Computed values

crystal	system	theory	remark	core-level Hf 4f7/2 binding-energy shift (relative to the substrate's own line) [eV]
amorphous HfO2 with 6.7 OH per nm²	surface Hf atom (bonded to 6 O, and to N of the adsorbate; 3.2 Å below the adsorbate-free surface's top heavy atom) beside intact adsorbed SiH2(NMe2)2, coverage 0.84 per nm²	PBEsol ΔSCF on r²SCAN+rVV10 geometries	its lab check passed, but had no case like this; one small patch, and a learned potential made the glass; less sure for a transition metal in a compound	0.26